BaLaAuTeS2 in Cmcm; r2SCAN+rVV10; average volume of barium atoms by Bader partitioning: 28.2 Å^3; average volume of lanthanum atoms by Bader partitioning: 21.4 Å^3; average volume of gold atoms by Bader partitioning: 24.0 Å^3; average volume of tellurium atoms by Bader partitioning: 39.2 Å^3; average volume of sulfur atoms by Bader partitioning: 33.0 Å^3
Ba2MgPt3Ge4 in P-4m2; r2SCAN meta-GGA; number of 5p electrons per barium atom in filled states: 6.0; EF-referenced center of mass of the occupied Ba 5p partial DOS: -13.06 eV; number of 5d electrons per platinum atom in filled states: 9.1; EF-referenced center of mass of the occupied Pt 5d partial DOS: -3.36 eV; number of 4s electrons per germanium atom in filled states: 1.6; EF-referenced center of mass of the occupied Ge 4s partial DOS: -8.47 eV
Ag7AlF12 in P-1; r2SCAN meta-GGA; conduction-band effective mass: 3.90 m_0
ordered CdTe0.75S0.25 in Pmm2; r2SCAN+SOC; r2SCAN band gap with spin-orbit coupling: 0.80 eV